| Crystal | Symmetry | Functional | Formation energy from the elements [eV per atom] |
|---|---|---|---|
| ZrO(NO3)2 | Pna21 | r2SCAN+rVV10 | -1.27 |